MgGa2SnO6 (P-3m1), neutral Sn vacancy, 40-atom cell; DD-r²SCANH (remark: doubtful: the moment doesn't fit the electron count, so bands are partly filled on this k-mesh); calculated largest energy gap near the Fermi level 1.504 eV; calculated HOMO-LUMO gap 0.000 eV; M_tot per cell 3.5 μB; largest atomic spin magnetic moment 0.507 μB
tetragonal molybdenum oxytetrachloride (I4), substitutional N on the O site (N_O), substituted fraction x = 1/4; DFT-LDA (remark: doubtful: it includes the strain energy of another functional's geometry); substitution energy E_sub 3.88 eV
tetragonal Al2AgZr2 (P4/mbm), (100) surface plane, 9.9 Å thick; GGA-PBEsol; work function 3.81 eV
orthorhombic MgCa2TeS2 (Immm); r²SCAN+D3(BJ); strong-absorption edge at α = 10 × 10⁴ cm⁻¹ 3.544 eV; reflectivity at 589 nm 19.16 %; refractive index at 589 nm 2.557; absorption index k at 589 nm 0.000; refractive index at 193 nm 2.509; absorption index k at 193 nm 1.852
HfTi3VN5 (Cm); HSE; mean density of states in a window of roughly ±0.4 eV centred on EF 0.266 states/eV per atom
β-dichromium nitride, substitutional B on the N site (B_N) (site 1 of 2), 16.7% B doping; PBEsol+DMFT; highest long-lived on-site d-electron moment in the paramagnetic (PM) phase 0.472 μB; largest instantaneous d-shell moment m_inst 2.054 μB
TiNb7Al4C4 (P3m1), Mo substituting for Nb (site 3 of 7), 3.57% Mo; GGA-PBEsol; mean density of states in a window of roughly ±0.4 eV centred on EF 0.368 states/eV per atom
rhombohedral ordered InTe0.4Se0.4S0.2 (R3m), (11-20) surface plane, 8.3 Å thick; SevenNet-l3i5 (machine-learned potential); surface formation energy 0.10 J/m²